Simulation summary

We ran PBEsol on trigonal Pb₄Zn₄Se₇Te in P3m1, trigonal and found that its ΔHf is -0.41 eV per atom.
We ran HSE06 on tetragonal MgZr₂Mo in P4/mmm, tetragonal (remark: doubtful: it includes the strain energy of another functional's geometry) and found that its ΔHf is -0.01 eV per atom.
We ran LDA on orthorhombic CoNi₂ in Cmcm, orthorhombic (remark: doubtful: it includes the strain energy of another functional's geometry) and found that its ΔHf is 0.01 eV per atom.
When hexagonal TiPtSi in P6̄2m, hexagonal is calculated with SevenNet-l3i5 (machine-learned potential), the ΔHf is -0.98 eV per atom.
We ran PBEsol on rhombohedral CaRuNi₃O₈ in R3̄m, rhombohedral (remark: doubtful) and found that its ΔHf is -1.24 eV per atom.
We ran LDA on trigonal PbSn₂Te₃ in P3̄m1, trigonal and found that its ΔHf is -0.30 eV per atom.
When trigonal Sr₆AgPt in P3̄, trigonal is calculated with PBEsol, the ΔHf is -0.29 eV per atom.
We ran r2SCAN on tetragonal Ti₂TaAl in P4/mmm, tetragonal and found that its ΔHf is -0.23 eV per atom.
When hexagonal HfPo in P6₃/mmc, hexagonal is calculated with PET-MAD-S 1.6 (machine-learned potential), the ΔHf is 0.01 eV per atom.
We ran PBEsol on monoclinic Sr₂Fe₂BiAsN in Cm, monoclinic and found that its ΔHf is -0.58 eV per atom.
When cubic Ta₂MoFe in Fm3̄m, cubic is calculated with PBEsol, the ΔHf is -0.18 eV per atom.
When orthorhombic V₃SeS in Cmcm, orthorhombic is calculated with r2SCAN (remark: doubtful: it includes the strain energy of another functional's geometry), the ΔHf is -0.71 eV per atom.